Simulation summary

crystal; case; method; remark; result
TiN(111) with NH adsorbed at full coverage in the would-be N positions of the next layer; reaction Ru(dmbd)(CO)3 → Ru(dmbd)(CO)2* + CO (Ru(dmbd)(CO)3 = tricarbonyl(2,3-dimethylbutadiene)ruthenium), slab cell with a surface area of 0.93 nm²; rev-vdW-DF2//r2SCAN+rVV10; "r2SCAN+rVV10 missed its lab check on barriers; the saddle may be that of another motion"; "barrier height measured from the adsorbed state 1.60 eV; ETS − E(separated reactants) 1.05 eV"
Cu(111) (clean surface); "reaction Ru(tmm)(CO)3 → Ru(CO)3* + tmm* (Ru(tmm)(CO)3 = tricarbonyl(trimethylenemethane)ruthenium) at a full inhibitor layer of octylphosphonic acid (bound by OctPO3H2 → PC8H18O3* + ½ H2; 5.4 per nm²), less one molecule per cell,, 10 Pa gas pressure, 1.48 nm² cell"; transition-state theory on rev-vdW-DF2//r2SCAN+rVV10; "not checked against measurements; a surface atom is drawn up, over an unknown barrier; from a constrained structure, not a true saddle; its electronic state is in doubt; the final products' energy is unknown; the inhibitors move aside, over an unknown barrier; the reference layer relaxed to a lower form; with estimated vibrations"; "log10 of the net rate per site in s⁻¹ at 150 °C, ignoring competing reactions -39.5; log10 of the net rate per site in s⁻¹ at 250 °C, ignoring competing reactions -32.0; log10 of the net rate per site in s⁻¹ at 350 °C, ignoring competing reactions -26.9"
a-HfO₂ slab with 6.7 surface OH per nm²; "diethylzinc adsorbed on a full inhibitor layer of aniline (bound by aniline + OH* → C6H6N* + H2O; 4.2 per nm²), less one molecule per cell,, slab cell with a surface area of 1.19 nm²"; rev-vdW-DF2//r2SCAN+rVV10; "not checked against measurements; one patch of a glass that a learned potential made"; ΔE_ads for the molecularly adsorbed state (negative = stable) -0.56 eV
a-SiO₂ slab with 4.1 surface OH per nm²; "Si(NCO)4 adsorbed on a full inhibitor layer of (dimethylamino)trimethylsilane (bound by SiMe3(NMe2) + H* → SiC3H9* + C2H7N; 2.8 per nm²), less one molecule per cell,, slab cell with a surface area of 1.45 nm²"; r2SCAN+rVV10; "not checked against measurements; one patch of a glass that a learned potential made; the slab has a lower form"; ΔE_ads for the molecularly adsorbed state (negative = stable) -0.92 eV
Ru(0001) (clean surface); "tricarbonyl(trimethylenemethane)ruthenium adsorbed on a full inhibitor layer of p-toluidine (bound by toluidine → C7H8N* + ½ H2; 1.9 per nm²), 10 Pa gas pressure, 1.57 nm² cell"; transition-state theory on rev-vdW-DF2//r2SCAN+rVV10; "not checked against measurements; it binds more strongly between the inhibitors; rates may be too high at low temperature; with estimated vibrations"; base-10 logarithm of the equilibrium fractional coverage of the intact adsorbate at 250 °C, without reactions -10.3
bare W(110); "triethylaluminium adsorbed on a full inhibitor layer of aniline (bound by aniline → C6H6N* + ½ H2; 2.7 per nm²), less one molecule per cell,, 1.48 nm² cell"; r2SCAN+rVV10; not checked against measurements; ΔE_ads for the molecularly adsorbed state (negative = stable) -2.11 eV